DFT results

r²SCAN with independent particles and HSE06's gap, at 450 nm run on Ti3Zn2O8 (space group P6_3mc), gap: HSE06, wavelength: 450, thickness: 500 finished: index of refraction at λ = 450 nm (if hν is below the direct bandgap) = 2.329, optical birefringence at λ = 450 nm (provided ħω is below the direct bandgap) = 0.237